At the PBEsol level, NbOI<sub>2</sub>-structured monolayer NbOCl<sub>2</sub> (at +2% strain along the halogen-bridged axis with the other axis held, relaxed from a polar start) (remark: not checked against measurements) shows a lattice constant along the metal-oxygen chain axis of 3.868 Å, a lattice constant along the halogen-bridged axis of 6.783 Å, a vertical centre-to-centre distance between the highest and lowest atoms of 3.84 Å, a metal dimerization (long minus short metal-metal distance across the halogen bridges) of 0.854 Å, an in-plane 2D polarization of 141 pC/m and a cation effective charge over the full polar displacement of 10.1 e. According to r2SCAN+rVV10, NbOI<sub>2</sub>-structured monolayer NbOBr<sub>2</sub> (at -4% biaxial strain, relaxed from a polar start) (remark: not checked against measurements; it has no polar well) has a lattice constant along the metal-oxygen chain axis of 3.714 Å, a lattice constant along the halogen-bridged axis of 6.719 Å, a vertical centre-to-centre distance between the highest and lowest atoms of 4.25 Å, a metal dimerization (long minus short metal-metal distance across the halogen bridges) of 0.870 Å, a 2D stress along the metal-oxygen chain axis (positive if tensile) of -7.35 N/m and a 2D stress along the halogen-bridged axis (positive if tensile) of -3.23 N/m. According to PBEsol, monolayer NbOI<sub>2</sub> in the NbOI<sub>2</sub>-type structure (at -2% strain along the metal-oxygen chain axis with the other axis held, relaxed from a polar start) (remark: not checked against measurements; it has no polar well) has a lattice constant along the metal-oxygen chain axis of 3.783 Å, a lattice constant along the halogen-bridged axis of 7.466 Å, a vertical centre-to-centre distance between the highest and lowest atoms of 4.56 Å, a metal dimerization (long minus short metal-metal distance across the halogen bridges) of 1.256 Å, a 2D stress along the metal-oxygen chain axis (positive if tensile) of -5.00 N/m and a 2D stress along the halogen-bridged axis (positive if tensile) of -0.05 N/m.